[rev-vdW-DF2] substitutional Br atom in the topmost atomic layer of the stepped Ir(211) surface, Br does not stay on-site when relaxed (remark: this method missed its lab check on pure metals): Br_Ir defect formation energy with chemical potentials fixed by gas-phase HBr minus ½ H2 for Br and the elemental solid for Ir = -1.37 eV, energy of the impurity at this site relative to the same kind of site 4.6 Å deep (negative means more stable here) = -6.10 eV
[r2SCAN+rVV10 on rescaled rev-vdW-DF2 geometries] one B-for-Al substitution 1.1 Å deep in Al3Ti(110) with Al termination, B does not stay on-site when relaxed (remark: the same calculation in rev-vdW-DF2 missed its lab check on pure metals): energy change on replacing one aluminum atom with boron drawn from gaseous BH3 less 3/2 H2, the removed atom going to solid aluminum = 1.13 eV, energy of the impurity at this site relative to the same kind of site 4.0 Å deep (negative means more stable here) = 0.62 eV
[rev-vdW-DF2] one Si atom filling a single Ru vacancy 4.3 Å beneath the Al-terminated (100) facet of RuAl (remark: this method missed its lab check on pure metals): Si-for-Ru substitution energy vs. solid silicon and ruthenium = 0.68 eV
[BEEF-vdW on rescaled rev-vdW-DF2 geometries] Cu in place of one Rh atom 4.5 Å below the stepped Rh(211) surface (remark: the same calculation in rev-vdW-DF2 missed its lab check on pure metals): Cu-for-Rh substitution energy vs. solid copper and rhodium = 0.36 eV
[r2SCAN+rVV10 on rescaled rev-vdW-DF2 geometries] S in place of one Si atom 2.7 Å below the Si-terminated IrSi(011) surface, axes b < a < c (remark: the same calculation in rev-vdW-DF2 missed its lab check on pure metals): substitution energy of S for Si (S referenced to gas-phase H2S minus H2, Si to solid Si) = 2.21 eV
[rev-vdW-DF2] substitutional B at the Ni site 2.1 Å below the Al/Ni-terminated NiAl(110) surface, B does not stay on-site when relaxed (remark: this method missed its lab check on pure metals): reaction energy for substituting B for Ni, consuming BH3(g) and releasing 3/2 H2(g) and ferromagnetic Ni(s) = 1.26 eV, energy of the impurity at this site relative to the same kind of site 4.2 Å deep (negative means more stable here) = -0.44 eV
[BEEF-vdW on rescaled rev-vdW-DF2 geometries] C filling a single Rh vacancy 0.8 Å beneath the MnP-type RhSi(011) surface with Si termination, axis convention b < a < c, C relaxes away from the substitutional site (remark: the same calculation in rev-vdW-DF2 missed its lab check on pure metals): substitutional defect formation energy (μ_C from gaseous CH4 minus 2 H2, μ_Rh from bulk solid Rh) = 4.98 eV
[BEEF-vdW on rescaled rev-vdW-DF2 geometries] substitutional Mo at a top-layer Al site of the Al/Rh-terminated RhAl(110) surface (remark: the same calculation in rev-vdW-DF2 missed its lab check on pure metals): Mo-for-Al substitution energy vs. solid molybdenum and aluminum = 2.94 eV, energy of the impurity at this site relative to the same kind of site 4.3 Å deep (negative means more stable here) = -0.53 eV
[BEEF-vdW on rescaled rev-vdW-DF2 geometries] one Cu atom filling a single Pt vacancy 1.0 Å beneath the Si-terminated (011) facet of PtSi, cell edges b₀ < a₀ < c₀ (remark: the same calculation in rev-vdW-DF2 missed its lab check on pure metals): Cu-for-Pt substitution energy vs. solid copper and platinum = 1.43 eV, energy of the impurity at this site relative to the same kind of site 4.0 Å deep (negative means more stable here) = 0.02 eV
[BEEF-vdW on rescaled rev-vdW-DF2 geometries] substitutional Br at the Si site 0.6 Å below the Co/Si-terminated CoSi(100) surface, Br does not stay on-site when relaxed (remark: the same calculation in rev-vdW-DF2 missed its lab check on pure metals; the clean slab may be magnetic): Br_Si defect formation energy with chemical potentials fixed by gas-phase HBr minus ½ H2 for Br and the elemental solid for Si = 0.97 eV
[BEEF-vdW on rescaled rev-vdW-DF2 geometries] O in place of one Ni atom 4.0 Å below the Ni/Si-terminated NiSi(111) surface, axes b < a < c, O relaxes off the site (remark: the same calculation in rev-vdW-DF2 missed its lab check on pure metals; a whole plane shifted sideways, so it may depend on the slab's size): reaction energy for replacing one Ni with O, consuming H2O(g) and forming H2(g) and ferromagnetic Ni(s) = 2.16 eV
[r2SCAN+rVV10 on rescaled rev-vdW-DF2 geometries] Al/Sc-terminated Al3Sc(111) with one Al atom 4.9 Å below the surface replaced by H, H sits at the side of the vacancy, whose formation is included (remark: the same calculation in rev-vdW-DF2 missed its lab check on pure metals): substitution energy (H taken from gaseous ½ H2, Al returned to solid Al) = 1.68 eV
[r2SCAN+rVV10 on rescaled rev-vdW-DF2 geometries] Cu_Ru defect 2.2 Å beneath the CsCl-type RuSi(110) surface with mixed Ru/Si termination (remark: the same calculation in rev-vdW-DF2 missed its lab check on pure metals): Cu-for-Ru substitution energy vs. solid copper and ruthenium = 1.89 eV, energy of the impurity at this site relative to the same kind of site 4.2 Å deep (negative means more stable here) = -0.60 eV
[RPBE on rescaled rev-vdW-DF2 geometries] one W-for-Si substitution 6.1 Å deep in CoSi2(111) with Si termination (remark: the same calculation in rev-vdW-DF2 missed its lab check on pure metals; the thin clean slab is slightly more stable with its upper planes slid): W-for-Si substitution energy vs. solid tungsten and silicon = 0.80 eV
[r2SCAN+rVV10 on rescaled rev-vdW-DF2 geometries] Ag-doped Ru(10-10) (one substitutional dopant, site 3.0 Å below the surface) (remark: the same calculation in rev-vdW-DF2 missed its lab check on pure metals): Ag-for-Ru substitution energy vs. solid silver and ruthenium = 1.98 eV, energy of the impurity at this site relative to the same kind of site 4.6 Å deep (negative means more stable here) = 0.17 eV
[r2SCAN+rVV10 on rescaled rev-vdW-DF2 geometries] Zn-doped Mo(100) (one substitutional dopant, site 4.6 Å below the surface) (remark: the same calculation in rev-vdW-DF2 missed its lab check on pure metals): Zn-for-Mo substitution energy vs. solid zinc and molybdenum = 0.88 eV
[r2SCAN+rVV10 on rescaled rev-vdW-DF2 geometries] one As-for-Sc substitution 2.6 Å deep in ScSi(010) with Sc termination, axes c < a < b (remark: the same calculation in rev-vdW-DF2 missed its lab check on pure metals): energy change on replacing one scandium atom with arsenic drawn from gaseous AsH3 less 3/2 H2, the removed atom going to solid scandium = 2.32 eV, energy of the impurity at this site relative to the same kind of site 4.8 Å deep (negative means more stable here) = -0.21 eV
[rev-vdW-DF2] Hf in place of one W atom 5.1 Å below the Si-terminated tetragonal WSi2(112) surface (remark: this method missed its lab check on pure metals): Hf-for-W substitution energy vs. solid hafnium and tungsten = 0.28 eV
[r2SCAN+rVV10 on rescaled rev-vdW-DF2 geometries] one N atom filling a single Zr vacancy 4.6 Å beneath the Si-terminated (021) facet of ZrSi2, axes c < a < b, N relaxes off the site (remark: the same calculation in rev-vdW-DF2 missed its lab check on pure metals): energy change on replacing one zirconium atom with nitrogen drawn from gaseous NH3 less 3/2 H2, the removed atom going to solid zirconium = 4.75 eV
[BEEF-vdW on rescaled rev-vdW-DF2 geometries] P_Si in δ-Ni2Si(100) (Ni termination, depth 3.5 Å), cell edges b₀ < a₀ < c₀ (remark: the same calculation in rev-vdW-DF2 missed its lab check on pure metals; the clean slab may be magnetic): energy change on replacing one silicon atom with phosphorus drawn from gaseous PH3 less 3/2 H2, the removed atom going to solid silicon = 0.16 eV
[RPBE on rescaled rev-vdW-DF2 geometries] Al-terminated θ-CuAl2(001) surface with one Al atom at 2.3 Å depth replaced by H, H sits at the side of the vacancy, whose formation is included (remark: the same calculation in rev-vdW-DF2 missed its lab check on pure metals): substitution energy (H taken from gaseous ½ H2, Al returned to solid Al) = 1.22 eV, energy of the impurity at this site relative to the same kind of site 4.7 Å deep (negative means more stable here) = -0.19 eV
[rev-vdW-DF2] Ag in place of one Si atom 0.5 Å below the Si-terminated tetragonal MoSi2(112) surface (remark: this method missed its lab check on pure metals): Ag-for-Si substitution energy vs. solid silver and silicon = 0.55 eV, energy of the impurity at this site relative to the same kind of site 4.4 Å deep (negative means more stable here) = -2.37 eV
[RPBE on r2SCAN geometries] substitutional ruthenium on an titanium site in a-TiN, averaged over the different sites (remark: not checked against measurements; a learned potential made the glass): substitutional formation energy referenced to bulk Ru and bulk Ti = 2.66 eV
[PBEsol on r2SCAN geometries] substitutional iridium on an tungsten site in a-Ta40W35Si25, averaged over the different sites (remark: not checked against measurements; a learned potential made the glass; only 2 sites gave a value): substitutional formation energy referenced to bulk Ir and bulk W = -1.17 eV